{"compound": "[RuO(C3H2O4)(H2O)3] species in an aqueous medium", "system": "octahedral, triplet, ligand bound by 2 carboxyl O; ligand, in any protonation state: malonate", "method": "B3LYP-D4/C-PCM with no outer waters", "bond length from Ru to the ligand's carboxyl O [Å]": 2.005, "bond length from Ru to oxo [Å]": 1.746, "shortest bond length from Ru to water [Å]": 2.122, "longest bond length from Ru to water [Å]": 2.230}